Relaxed structures from a DFT study of these cases:
- a layer of atomic O on the Si-terminated MnP-type RhSi(011) surface; axes b < a < c, 5.1 O atoms/nm²
- subsurface interstitial O under the Si-terminated MnP-type RhSi(011) surface; axes b < a < c
- inward diffusion of O at the Si-terminated MnP-type RhSi(011) surface; axes b < a < c
- outward diffusion of O at the Si-terminated MnP-type RhSi(011) surface; axes b < a < c
- the transition state for diffusion of O into the Si-terminated MnP-type RhSi(011) surface; axes b < a < c

They can include metastable forms, forms that only their symmetry keeps from distorting, and reference structures, such as a clean host or a free molecule. Many lattices were held, and may come from another functional. Learned potentials proposed many of the starting structures, and made any amorphous part.

A slab (4 O, 32 Rh and 32 Si atoms), relaxed in rev-vdW-DF2 with the first 20 atoms held:
68
Lattice="9.0261 0 0 -2.1576 8.7645 0 0 0 23.6" pbc="T T F"
Si 0.008 1.305 5.5
Si 6.682 4.062 5.5
Si 3.442 5.688 5.5
Si 1.09 8.444 5.5
Rh -0.078 3.615 6.226
Rh 4.418 3.594 6.226
Rh -1.174 7.976 6.226
Rh 3.356 7.998 6.226
Rh 2.271 1.739 6.491
Rh 6.801 1.761 6.491
Rh 1.209 6.143 6.491
Rh 5.705 6.121 6.491
Si 4.537 1.292 7.217
Si 2.185 4.05 7.217
Si -1.054 5.675 7.217
Si 5.619 8.432 7.217
Si 1.077 0.468 8.293
Si 7.751 3.225 8.293
Si 4.511 4.85 8.293
Si 2.159 7.607 8.293
Rh 4.426 7.163 9.046
Rh 5.504 2.73 9.07
Rh 1.029 2.765 9.06
Rh -0.081 7.106 9.065
Rh 3.344 0.871 9.297
Rh 7.894 0.925 9.27
Rh 2.32 5.288 9.29
Rh 6.781 5.264 9.281
Si 0.055 4.827 9.942
Si 5.62 0.457 10.022
Si 6.714 7.562 9.981
Si 3.279 3.185 10.051
Si -0.188 2.364 11.082
Si 5.608 4.049 11.098
Si 3.172 6.768 11.091
Si -0.023 8.366 11.13
Rh 5.429 6.404 11.736
Rh 6.512 1.938 11.816
Rh 0.994 6.235 11.768
Rh 2.087 1.913 11.88
Rh 8.909 0.114 11.963
Rh 7.908 4.327 11.991
Rh 4.354 0.043 12.06
Rh 3.444 4.441 12.118
Si 4.484 8.443 12.737
Si 1.163 3.915 12.795
Si 4.371 2.357 12.88
O -0.735 6.131 13.095
Si 6.928 7.095 13.512
Si 0.96 1.274 13.998
Si 6.751 3.304 14.011
Si 4.454 5.938 13.986
Si 1.164 7.679 14.245
Rh 7.633 1.064 14.433
Rh 2.062 5.402 14.461
Rh 3.31 1.205 14.646
Rh 3.423 7.961 14.708
Rh 0.018 3.458 14.791
Rh 4.464 3.736 14.837
Si -0.269 5.771 14.826
Rh 6.453 5.537 15.308
Rh -1.011 8.029 15.343
Si 2.232 3.146 15.451
Si 5.638 1.365 16.017
Si 5.205 8.321 16.234
O 5.372 2.887 16.508
O 6.324 7.287 16.771
O 6.383 0.45 17.268

A slab (4 O, 32 Rh and 32 Si atoms), relaxed in rev-vdW-DF2 with the first 20 atoms held:
68
Lattice="9.0261 0 0 -2.1576 8.7645 0 0 0 23.6" pbc="T T F"
Si 0.008 1.305 5.5
Si 6.682 4.062 5.5
Si 3.442 5.688 5.5
Si 1.09 8.444 5.5
Rh -0.078 3.615 6.226
Rh 4.418 3.594 6.226
Rh -1.174 7.976 6.226
Rh 3.356 7.998 6.226
Rh 2.271 1.739 6.491
Rh 6.801 1.761 6.491
Rh 1.209 6.143 6.491
Rh 5.705 6.121 6.491
Si 4.537 1.292 7.217
Si 2.185 4.05 7.217
Si -1.054 5.675 7.217
Si 5.619 8.432 7.217
Si 1.077 0.468 8.293
Si 7.751 3.225 8.293
Si 4.511 4.85 8.293
Si 2.159 7.607 8.293
Rh 5.504 2.747 9.036
Rh 1.001 2.768 9.121
Rh -0.071 7.109 9.115
Rh 4.449 7.15 9.055
Rh 7.868 0.929 9.177
Rh 3.341 0.885 9.31
Rh 2.301 5.283 9.318
Rh 6.778 5.297 9.256
Si 5.639 0.452 9.963
Si -0.016 4.809 10.038
Si 3.294 3.193 10.061
Si 6.728 7.626 10.072
Si -0.119 2.008 11.064
Si 5.726 4.024 11.073
Si 3.243 6.776 11.087
Si 0.026 8.368 11.151
Rh 6.647 1.829 11.666
O -0.157 4.56 11.817
Rh 5.493 6.334 11.761
Rh 1.107 6.386 11.84
Rh 2.079 1.945 11.946
Rh 4.422 0.107 11.992
Rh 3.455 4.433 12.092
Rh -2.068 8.696 12.272
Si 4.601 8.456 12.747
Si 4.555 2.359 12.841
Si 1.136 3.953 12.86
Rh 6.954 4.196 13.157
Si 7.114 6.549 13.441
Si 0.987 7.666 13.894
Si 4.403 6.051 14.011
Si 0.908 1.49 14.069
Rh 7.611 1.164 14.499
Rh 2.033 5.472 14.455
Rh 3.323 1.247 14.569
Rh 3.275 8.03 14.555
Rh 4.496 3.856 14.671
Rh 0.066 3.607 14.986
Rh -1.058 8.032 14.985
Si 2.352 3.237 15.428
Si 6.794 3.207 15.357
Rh 6.621 5.648 15.506
Si -0.02 5.964 15.547
Si 5.239 1.191 16.03
Si 4.997 8.3 16.177
O 5.567 2.807 16.502
O 5.919 7.134 16.794
O 6.056 0.296 17.226

A slab (4 O, 32 Rh and 32 Si atoms), relaxed in rev-vdW-DF2 with the first 20 atoms held:
68
Lattice="9.0261 0 0 -2.1576 8.7645 0 0 0 23.6" pbc="T T F"
Si 0.008 1.305 5.5
Si 6.682 4.062 5.5
Si 3.442 5.688 5.5
Si 1.09 8.444 5.5
Rh -0.078 3.615 6.226
Rh 4.418 3.594 6.226
Rh -1.174 7.976 6.226
Rh 3.356 7.998 6.226
Rh 2.271 1.739 6.491
Rh 6.801 1.761 6.491
Rh 1.209 6.143 6.491
Rh 5.705 6.121 6.491
Si 4.537 1.292 7.217
Si 2.185 4.05 7.217
Si -1.054 5.675 7.217
Si 5.619 8.432 7.217
Si 1.077 0.468 8.293
Si 7.751 3.225 8.293
Si 4.511 4.85 8.293
Si 2.159 7.607 8.293
Rh 4.432 7.159 9.037
Rh 5.504 2.733 9.063
Rh 1.032 2.76 9.075
Rh -0.081 7.112 9.086
Rh 3.349 0.876 9.297
Rh 7.89 0.931 9.272
Rh 2.313 5.291 9.281
Rh 6.784 5.263 9.287
Si 0.056 4.819 9.944
Si 5.625 0.456 10.015
Si 6.703 7.576 9.99
Si 3.276 3.194 10.058
Si -0.187 2.364 11.097
Si 5.594 4.026 11.092
Si 3.214 6.754 11.088
Si -0.015 8.389 11.112
Rh 5.432 6.385 11.748
Rh 6.529 1.947 11.833
Rh 1.062 6.22 11.832
Rh 2.078 1.918 11.879
Rh 4.378 0.049 12.041
Rh 8.893 0.136 11.989
Rh 7.898 4.351 12.007
Rh 3.443 4.428 12.147
O -0.926 6.352 12.409
Si 1.172 3.936 12.821
Si 4.504 8.421 12.755
Si 4.37 2.345 12.884
Si 7.038 6.992 13.497
Si 0.931 1.299 14.019
Si 6.728 3.216 14.034
Si 4.467 5.899 14.022
Si 1.088 7.571 14.102
Rh 7.631 1.023 14.454
Rh 2.061 5.381 14.515
Rh 3.271 1.135 14.595
Rh 3.367 7.926 14.675
Rh -0.043 3.531 14.764
Rh 4.457 3.682 14.856
Rh 6.639 5.409 15.172
Rh -0.997 7.934 15.287
Si 2.193 3.081 15.386
Si -0.02 5.775 15.532
Si 5.66 1.269 16.016
Si 5.173 8.178 16.192
O 5.3 2.763 16.521
O 6.278 7.112 16.683
O 6.404 0.339 17.253

A slab (4 O, 32 Rh and 32 Si atoms), relaxed in rev-vdW-DF2 with the first 20 atoms held:
68
Lattice="9.0261 0 0 -2.1576 8.7645 0 0 0 23.6" pbc="T T F"
Si 0.008 1.305 5.5
Si 6.682 4.062 5.5
Si 3.442 5.688 5.5
Si 1.09 8.444 5.5
Rh -0.078 3.615 6.226
Rh 4.418 3.594 6.226
Rh -1.174 7.976 6.226
Rh 3.356 7.998 6.226
Rh 2.271 1.739 6.491
Rh 6.801 1.761 6.491
Rh 1.209 6.143 6.491
Rh 5.705 6.121 6.491
Si 4.537 1.292 7.217
Si 2.185 4.05 7.217
Si -1.054 5.675 7.217
Si 5.619 8.432 7.217
Si 1.077 0.468 8.293
Si 7.751 3.225 8.293
Si 4.511 4.85 8.293
Si 2.159 7.607 8.293
Rh 0.976 2.787 9.039
Rh -0.079 7.109 9.043
Rh 5.505 2.719 9.065
Rh 4.443 7.15 9.055
Rh 6.765 5.264 9.238
Rh 3.342 0.884 9.28
Rh 7.913 0.916 9.267
Rh 2.31 5.272 9.339
Si 5.641 0.438 10.016
Si 0.022 4.855 10.038
Si 6.717 7.562 9.971
Si 3.251 3.169 10.082
Si -0.204 2.456 11.101
Si 5.558 4.001 11.075
Si 3.234 6.684 11.134
Si 0.057 8.369 11.091
Rh 5.508 6.371 11.747
Rh 6.621 1.925 11.825
Rh 0.945 6.32 11.847
Rh 0.002 0.128 11.939
Rh 2.373 1.76 11.976
Rh 7.65 4.653 12.011
Rh 2.35 8.745 12.062
O 0.927 3.125 12.211
Rh 3.528 4.371 12.203
Si 4.631 8.362 12.719
Si 4.504 2.263 12.928
Si -1.311 6.867 12.954
Si 0.644 4.407 13.235
Si 6.99 3.199 13.947
Si 4.528 5.853 13.968
Si 1.156 7.474 14.045
Si 1.088 1.143 14.063
Rh 7.777 0.979 14.395
Rh 3.436 1.035 14.663
Rh 2.195 5.289 14.691
Rh 6.793 5.415 14.701
Rh 3.458 7.869 14.655
Rh 4.647 3.61 14.846
Rh -0.971 7.759 15.125
Rh 0.087 3.423 15.22
Si 2.384 2.988 15.348
Si 0.101 5.737 15.722
Si 5.827 1.174 16.013
Si 5.318 8.06 16.075
O 6.419 6.93 16.444
O 5.521 2.69 16.486
O 6.656 0.246 17.204

A slab (4 O, 32 Rh and 32 Si atoms), relaxed in rev-vdW-DF2 with the first 20 atoms held:
68
Lattice="9.0261 0 0 -2.1576 8.7645 0 0 0 23.6" pbc="T T F"
Si 0.008 1.305 5.5
Si 6.682 4.062 5.5
Si 3.442 5.688 5.5
Si 1.09 8.444 5.5
Rh -0.078 3.615 6.226
Rh 4.418 3.594 6.226
Rh -1.174 7.976 6.226
Rh 3.356 7.998 6.226
Rh 2.271 1.739 6.491
Rh 6.801 1.761 6.491
Rh 1.209 6.143 6.491
Rh 5.705 6.121 6.491
Si 4.537 1.292 7.217
Si 2.185 4.05 7.217
Si -1.054 5.675 7.217
Si 5.619 8.432 7.217
Si 1.077 0.468 8.293
Si 7.751 3.225 8.293
Si 4.511 4.85 8.293
Si 2.159 7.607 8.293
Rh 4.441 7.177 8.93
Rh 5.505 2.747 9.065
Rh 1.023 2.771 9.106
Rh 2.278 5.316 9.115
Rh -0.091 7.091 9.085
Rh 3.372 0.854 9.321
Rh 7.925 0.918 9.297
Rh 6.742 5.276 9.273
Si 5.654 0.502 10.031
Si -0.023 4.808 10.049
Si 3.294 3.177 10.115
Si 6.698 7.545 10.064
Si 3.712 6.958 11.101
Si -0.078 2.353 11.176
Si 5.746 3.935 11.159
O 2.68 5.661 11.171
Si 0.066 8.349 11.157
Rh 2.188 1.893 11.941
Rh 6.683 1.853 11.912
Rh 0.017 0.056 12.063
Rh 5.718 6.196 12.057
Rh 0.905 6.347 12.1
Rh 2.397 8.712 12.106
Rh -1.023 4.366 12.196
Rh 3.675 4.27 12.427
Si 4.701 8.318 12.906
Si 4.538 2.196 12.981
Si 1.202 3.875 12.991
Si -1.185 6.792 13.052
Si 1.09 1.229 14.071
Si 6.926 3.092 14.066
Si 4.533 5.778 14.178
Si 1.194 7.468 14.174
Rh 7.808 0.917 14.558
Rh 3.383 1.013 14.652
Rh 2.209 5.243 14.697
Rh 6.841 5.347 14.761
Rh 3.482 7.836 14.794
Rh 0.142 3.381 15.033
Rh 4.675 3.514 14.96
Rh -0.961 7.788 15.178
Si 2.39 2.948 15.503
Si 0.071 5.679 15.59
Si 6.05 1.157 16.182
Si 5.373 7.954 16.198
O 6.493 6.841 16.533
O 5.397 2.534 16.677
O 6.745 0.133 17.365

A slab (4 O, 32 Rh and 32 Si atoms), relaxed in rev-vdW-DF2 with the first 20 atoms held:
68
Lattice="9.0261 0 0 -2.1576 8.7645 0 0 0 23.6" pbc="T T F"
Si 0.008 1.305 5.5
Si 6.682 4.062 5.5
Si 3.442 5.688 5.5
Si 1.09 8.444 5.5
Rh -0.078 3.615 6.226
Rh 4.418 3.594 6.226
Rh -1.174 7.976 6.226
Rh 3.356 7.998 6.226
Rh 2.271 1.739 6.491
Rh 6.801 1.761 6.491
Rh 1.209 6.143 6.491
Rh 5.705 6.121 6.491
Si 4.537 1.292 7.217
Si 2.185 4.05 7.217
Si -1.054 5.675 7.217
Si 5.619 8.432 7.217
Si 1.077 0.468 8.293
Si 7.751 3.225 8.293
Si 4.511 4.85 8.293
Si 2.159 7.607 8.293
Rh 5.485 2.737 9.028
Rh 4.433 7.156 9.029
Rh 1.007 2.772 9.085
Rh -0.082 7.103 9.056
Rh 7.906 0.922 9.241
Rh 3.343 0.869 9.285
Rh 2.302 5.291 9.308
Rh 6.772 5.26 9.255
Si 5.64 0.458 9.977
Si 3.262 3.18 10.02
Si 0.014 4.838 10.034
Si 6.708 7.572 9.964
Si -0.192 2.378 11.143
Si 5.589 3.999 11.099
Si 3.207 6.754 11.091
Si -0.012 8.371 11.11
Rh 6.54 1.864 11.705
Rh 5.508 6.339 11.732
Rh 2.093 1.937 11.879
Rh 0.951 6.276 11.858
Rh 4.378 0.042 11.99
Rh 8.967 0.099 11.979
Rh 7.824 4.435 12.001
Rh 3.391 4.461 12.055
Si 4.586 8.43 12.683
Si 4.376 2.323 12.806
Si 1.047 3.964 12.846
Si -1.375 6.711 12.881
Si 4.41 5.979 13.897
Si 1.043 7.558 13.929
Si 1.017 1.355 13.981
O 6.438 3.606 14.064
Rh 7.777 0.937 14.468
Rh 2.073 5.393 14.481
Rh 3.329 7.947 14.526
Rh 3.365 1.111 14.626
Rh 4.423 3.794 14.699
Rh -1.084 7.851 14.89
Rh 6.604 5.472 14.971
Rh 0.21 3.471 15.066
Si 2.408 3.103 15.434
Si -0.042 5.816 15.43
Si 7.045 2.888 15.483
Si 5.315 0.995 16.087
Si 5.095 8.101 16.067
O 6.205 6.976 16.433
O 5.731 2.598 16.508
O 6.227 0.058 17.214

A slab (4 O, 32 Rh and 32 Si atoms), relaxed in rev-vdW-DF2 with the first 20 atoms held:
68
Lattice="9.0261 0 0 -2.1576 8.7645 0 0 0 23.6" pbc="T T F"
Si 0.008 1.305 5.5
Si 6.682 4.062 5.5
Si 3.442 5.688 5.5
Si 1.09 8.444 5.5
Rh -0.078 3.615 6.226
Rh 4.418 3.594 6.226
Rh -1.174 7.976 6.226
Rh 3.356 7.998 6.226
Rh 2.271 1.739 6.491
Rh 6.801 1.761 6.491
Rh 1.209 6.143 6.491
Rh 5.705 6.121 6.491
Si 4.537 1.292 7.217
Si 2.185 4.05 7.217
Si -1.054 5.675 7.217
Si 5.619 8.432 7.217
Si 1.077 0.468 8.293
Si 7.751 3.225 8.293
Si 4.511 4.85 8.293
Si 2.159 7.607 8.293
Rh 5.482 2.74 9.048
Rh 1.022 2.766 9.057
Rh -0.09 7.113 9.053
Rh 4.447 7.15 9.059
Rh 7.899 0.929 9.246
Rh 3.345 0.872 9.287
Rh 2.307 5.297 9.305
Rh 6.774 5.256 9.255
Si 5.64 0.464 9.996
Si 3.254 3.174 10.033
Si 0.039 4.834 9.985
Si 6.7 7.574 9.967
Si -0.218 2.407 11.114
Si 5.568 4.009 11.145
Si 3.195 6.764 11.095
Si -0.04 8.422 11.091
Rh 6.502 1.895 11.738
Rh 0.916 6.313 11.814
Rh 5.498 6.342 11.756
Rh 2.067 1.942 11.917
Rh 7.826 4.442 11.921
Rh 4.343 0.055 11.989
Rh 8.904 0.143 11.976
Rh 3.337 4.469 12.059
Si 4.535 8.459 12.718
Si 0.989 3.972 12.791
Si -1.309 6.811 12.778
Si 4.389 2.311 12.867
Si 4.297 6.003 13.839
Si 0.94 7.599 13.934
Si 0.877 1.294 14.005
Rh 6.583 5.315 14.238
Rh 1.952 5.384 14.434
Rh 7.541 1.129 14.486
Rh 3.248 7.942 14.528
Rh 4.432 3.801 14.639
Rh 3.273 1.119 14.695
Rh -1.235 7.786 14.922
Rh 0.007 3.428 14.972
Si 2.285 3.164 15.322
Si -0.22 5.736 15.28
O 6.04 4.292 15.949
Si 6.807 2.822 15.965
Si 5.04 8.164 16.098
Si 5.041 0.8 16.339
O 6.388 7.495 16.595
O 5.751 2.112 17.067
O 3.747 8.354 17.187

A slab (4 O, 32 Rh and 32 Si atoms), relaxed in rev-vdW-DF2 with the first 20 atoms held:
68
Lattice="9.0261 0 0 -2.1576 8.7645 0 0 0 23.6" pbc="T T F"
Si 0.008 1.305 5.5
Si 6.682 4.062 5.5
Si 3.442 5.688 5.5
Si 1.09 8.444 5.5
Rh -0.078 3.615 6.226
Rh 4.418 3.594 6.226
Rh -1.174 7.976 6.226
Rh 3.356 7.998 6.226
Rh 2.271 1.739 6.491
Rh 6.801 1.761 6.491
Rh 1.209 6.143 6.491
Rh 5.705 6.121 6.491
Si 4.537 1.292 7.217
Si 2.185 4.05 7.217
Si -1.054 5.675 7.217
Si 5.619 8.432 7.217
Si 1.077 0.468 8.293
Si 7.751 3.225 8.293
Si 4.511 4.85 8.293
Si 2.159 7.607 8.293
Rh 5.49 2.739 9.031
Rh 1.015 2.773 9.059
Rh -0.079 7.106 9.062
Rh 4.44 7.145 9.068
Rh 3.341 0.88 9.291
Rh 7.9 0.919 9.257
Rh 2.309 5.292 9.304
Rh 6.775 5.261 9.264
Si 5.627 0.44 9.972
Si 3.26 3.18 10.047
Si 0.032 4.834 10.017
Si 6.7 7.558 9.979
Si -0.166 2.375 11.114
Si 5.595 4.009 11.082
Si 3.223 6.729 11.123
Si -0.003 8.39 11.105
Rh 6.588 1.895 11.624
Rh 0.963 6.301 11.84
Rh 5.508 6.3 11.836
Rh 2.068 1.923 11.909
Rh 4.383 0.09 12.006
Rh 8.964 0.064 11.979
Rh 7.844 4.45 11.994
Rh 3.428 4.387 12.112
Si 4.558 8.382 12.679
Si 1.066 3.984 12.765
Si -1.323 6.73 12.864
Si 4.306 2.322 13.073
O 6.002 2.422 13.596
Si 0.993 7.617 13.941
Si 0.919 1.374 13.987
Si 4.338 5.911 13.983
Rh 7.685 0.981 14.424
Rh 1.994 5.406 14.45
Rh 3.28 7.943 14.551
Rh 3.228 1.127 14.786
Rh -0.049 3.545 14.822
Rh 6.589 5.53 14.751
Rh -1.168 7.904 14.928
Si 6.684 3.245 14.961
Rh 4.225 3.809 15.04
Si -0.091 5.868 15.401
Si 2.107 3.126 15.48
Si 5.264 0.983 16.129
Si 5.098 8.15 16.051
O 5.728 2.622 16.26
O 6.222 7.043 16.412
O 6.306 0.185 17.224

A slab (4 O, 32 Rh and 32 Si atoms), relaxed in rev-vdW-DF2 with the first 20 atoms held:
68
Lattice="9.0261 0 0 -2.1576 8.7645 0 0 0 23.6" pbc="T T F"
Si 0.008 1.305 5.5
Si 6.682 4.062 5.5
Si 3.442 5.688 5.5
Si 1.09 8.444 5.5
Rh -0.078 3.615 6.226
Rh 4.418 3.594 6.226
Rh -1.174 7.976 6.226
Rh 3.356 7.998 6.226
Rh 2.271 1.739 6.491
Rh 6.801 1.761 6.491
Rh 1.209 6.143 6.491
Rh 5.705 6.121 6.491
Si 4.537 1.292 7.217
Si 2.185 4.05 7.217
Si -1.054 5.675 7.217
Si 5.619 8.432 7.217
Si 1.077 0.468 8.293
Si 7.751 3.225 8.293
Si 4.511 4.85 8.293
Si 2.159 7.607 8.293
Rh 5.479 2.747 9.043
Rh 1.039 2.766 9.045
Rh -0.096 7.124 9.06
Rh 4.447 7.153 9.057
Rh 7.899 0.922 9.242
Rh 3.348 0.872 9.286
Rh 2.323 5.304 9.297
Rh 6.78 5.256 9.267
Si 0.069 4.843 9.946
Si 5.626 0.442 9.981
Si 3.268 3.188 10.039
Si 6.686 7.573 9.996
Si -0.191 2.358 11.085
Si 3.221 6.773 11.127
Si -0.023 8.402 11.113
Si 5.582 4.029 11.152
Rh 6.524 1.872 11.648
Rh 0.949 6.298 11.818
Rh 5.499 6.359 11.8
Rh 2.091 1.935 11.87
Rh 7.848 4.405 11.854
Rh 4.346 0.058 12.006
Rh 8.908 0.141 12.062
Rh 3.377 4.485 12.09
Si 1.065 4.011 12.704
Si -1.294 6.699 12.764
Si 4.527 8.47 12.779
Si 4.413 2.333 12.855
Si 0.934 1.182 13.977
Si 0.88 7.505 14.004
Rh 6.536 5.018 14.138
Si 4.29 5.958 14.077
Rh 6.48 1.897 14.434
Rh -0.17 3.229 14.526
Rh 1.824 5.322 14.555
Rh 3.22 7.945 14.558
Rh 3.286 1.139 14.681
Rh 4.269 3.687 14.755
Rh -1.297 7.68 14.828
Si 2.044 3.084 15.275
Si -0.52 5.484 15.52
Si 6.998 0.025 15.997
Si 6.634 3.731 16.089
Si 5.072 1.644 16.327
O 6.296 8.272 16.328
O 7.818 4.64 16.881
O 5.903 0.465 17.215
O 5.499 3.088 17.165

A slab (4 O, 32 Rh and 32 Si atoms), relaxed in rev-vdW-DF2 with the first 20 atoms held:
68
Lattice="9.0261 0 0 -2.1576 8.7645 0 0 0 23.6" pbc="T T F"
Si 0.008 1.305 5.5
Si 6.682 4.062 5.5
Si 3.442 5.688 5.5
Si 1.09 8.444 5.5
Rh -0.078 3.615 6.226
Rh 4.418 3.594 6.226
Rh -1.174 7.976 6.226
Rh 3.356 7.998 6.226
Rh 2.271 1.739 6.491
Rh 6.801 1.761 6.491
Rh 1.209 6.143 6.491
Rh 5.705 6.121 6.491
Si 4.537 1.292 7.217
Si 2.185 4.05 7.217
Si -1.054 5.675 7.217
Si 5.619 8.432 7.217
Si 1.077 0.468 8.293
Si 7.751 3.225 8.293
Si 4.511 4.85 8.293
Si 2.159 7.607 8.293
Rh 5.494 2.736 9.013
Rh 4.423 7.153 9.046
Rh 1.008 2.773 9.089
Rh -0.074 7.101 9.094
Rh 7.913 0.914 9.233
Rh 3.342 0.881 9.305
Rh 2.306 5.283 9.28
Rh 6.774 5.275 9.256
Si 5.631 0.45 9.977
Si 6.713 7.564 9.966
Si 3.275 3.191 10.087
Si 0.029 4.827 10.07
Si 5.69 4.033 11.019
Si 3.144 6.764 11.08
Si -0.029 8.392 11.129
Si -0.188 2.457 11.167
Rh 6.597 1.861 11.629
Rh 5.41 6.393 11.706
Rh 0.988 6.259 11.806
Rh 4.338 0.089 12.034
Rh 8.914 0.128 11.957
Rh 2.105 1.913 11.957
Rh 3.5 4.387 12.156
Si 1.145 3.96 12.689
Si 4.484 8.466 12.67
O -0.874 5.839 12.945
Si 4.62 2.412 12.994
Rh 6.462 4.108 13.281
Si 7.013 7.064 13.375
Si 0.841 1.227 13.996
Si 4.455 5.944 13.975
Si 1.11 7.677 13.985
Rh 7.407 1.267 14.398
Rh 1.982 5.405 14.402
Rh 3.324 1.233 14.634
Rh 3.376 7.929 14.583
Si -0.352 5.676 14.662
Rh 0.029 3.407 14.832
Rh 4.309 3.867 14.988
Rh -0.891 7.953 15.217
Rh 6.408 5.819 15.432
Si 2.203 3.161 15.497
Si 6.775 3.337 15.5
Si 5.267 1.21 16.033
Si 5.14 8.49 16.138
O 5.584 2.805 16.615
O 6.363 7.606 16.728
O 6.113 0.29 17.204

A slab (4 O, 32 Rh and 32 Si atoms), relaxed in rev-vdW-DF2 with the first 20 atoms held:
68
Lattice="9.0261 0 0 -2.1576 8.7645 0 0 0 23.6" pbc="T T F"
Si 0.008 1.305 5.5
Si 6.682 4.062 5.5
Si 3.442 5.688 5.5
Si 1.09 8.444 5.5
Rh -0.078 3.615 6.226
Rh 4.418 3.594 6.226
Rh -1.174 7.976 6.226
Rh 3.356 7.998 6.226
Rh 2.271 1.739 6.491
Rh 6.801 1.761 6.491
Rh 1.209 6.143 6.491
Rh 5.705 6.121 6.491
Si 4.537 1.292 7.217
Si 2.185 4.05 7.217
Si -1.054 5.675 7.217
Si 5.619 8.432 7.217
Si 1.077 0.468 8.293
Si 7.751 3.225 8.293
Si 4.511 4.85 8.293
Si 2.159 7.607 8.293
Rh 5.502 2.733 9.06
Rh 1.009 2.77 9.062
Rh -0.082 7.098 9.052
Rh 4.454 7.144 9.066
Rh 3.348 0.873 9.27
Rh 7.893 0.927 9.285
Rh 2.298 5.294 9.309
Rh 6.779 5.256 9.266
Si 5.632 0.458 9.993
Si 3.27 3.184 10.005
Si 0.012 4.826 10.041
Si 6.708 7.555 9.955
Si -0.219 2.404 11.113
Si 5.588 4.012 11.101
Si 3.206 6.746 11.098
Si -0.019 8.383 11.079
Rh 2.083 1.925 11.803
Rh 5.522 6.32 11.802
Rh 8.948 0.097 11.927
Rh 6.52 1.939 11.863
Rh 0.934 6.296 11.852
Rh 4.37 0.059 11.986
Rh 3.363 4.468 12.05
Rh 7.824 4.44 12.106
Si 4.548 8.391 12.644
Si 4.307 2.348 12.823
Si 1.096 3.97 12.761
Si -1.301 6.789 12.856
Si 0.973 1.396 13.924
Si 4.337 5.937 13.914
Si 0.998 7.594 13.93
Si 6.747 3.152 14.117
Rh 7.722 0.955 14.326
Rh 2.012 5.39 14.508
Rh 3.29 7.931 14.517
Rh 3.29 1.137 14.642
Rh 6.555 5.522 14.562
Rh 4.403 3.742 14.724
Rh 0.052 3.454 14.751
Rh -1.137 7.869 14.954
Si 2.244 3.128 15.408
O 5.967 2.701 15.743
Si 0.069 5.952 15.676
Si 5.403 1.109 15.886
Si 5.093 8.153 15.999
O -1.02 4.858 16.208
O 6.249 7.078 16.328
O 6.386 0.376 17.088

A slab (4 O, 32 Rh and 32 Si atoms), relaxed in rev-vdW-DF2 with the first 20 atoms held:
68
Lattice="9.0261 0 0 -2.1576 8.7645 0 0 0 23.6" pbc="T T F"
Si 0.008 1.305 5.5
Si 6.682 4.062 5.5
Si 3.442 5.688 5.5
Si 1.09 8.444 5.5
Rh -0.078 3.615 6.226
Rh 4.418 3.594 6.226
Rh -1.174 7.976 6.226
Rh 3.356 7.998 6.226
Rh 2.271 1.739 6.491
Rh 6.801 1.761 6.491
Rh 1.209 6.143 6.491
Rh 5.705 6.121 6.491
Si 4.537 1.292 7.217
Si 2.185 4.05 7.217
Si -1.054 5.675 7.217
Si 5.619 8.432 7.217
Si 1.077 0.468 8.293
Si 7.751 3.225 8.293
Si 4.511 4.85 8.293
Si 2.159 7.607 8.293
Rh 5.488 2.741 9.035
Rh 4.45 7.149 9.046
Rh 1.018 2.768 9.079
Rh -0.09 7.107 9.05
Rh 3.341 0.878 9.273
Rh 7.913 0.916 9.263
Rh 2.306 5.297 9.303
Rh 6.774 5.261 9.27
Si 5.642 0.456 9.955
Si 3.27 3.19 10.03
Si 0.018 4.825 10.016
Si 6.7 7.569 10.004
Si -0.213 2.383 11.132
Si 5.596 4.012 11.122
Si 3.212 6.764 11.087
Si -0.033 8.418 11.074
Rh 6.521 1.882 11.697
Rh 0.923 6.313 11.799
Rh 5.503 6.332 11.811
Rh 4.347 0.074 11.938
Rh 2.076 1.962 11.857
Rh 7.822 4.435 12.012
Rh 8.977 0.074 12.063
Rh 3.381 4.483 12.064
Si 4.536 8.425 12.659
Si 4.409 2.352 12.818
Si 1.061 4.011 12.751
Si -1.314 6.707 12.839
Si 0.961 7.645 13.862
Si 0.852 1.491 13.956
Si 4.314 6.03 13.95
Rh 7.551 1.177 14.322
Rh 1.975 5.464 14.409
Rh 3.226 1.213 14.549
Rh 3.214 8.038 14.485
Rh 6.61 5.561 14.623
Rh 4.353 3.81 14.672
Rh -0.053 3.611 14.821
Rh -1.176 8.026 14.858
Si 6.67 3.235 14.985
Si 2.184 3.193 15.353
Si -0.089 5.845 15.575
Si 5.259 1.186 15.955
Si 5 8.307 15.969
O 6.144 7.203 16.218
O 5.57 2.837 16.298
O -0.182 7.144 16.526
O 6.196 0.334 17.119
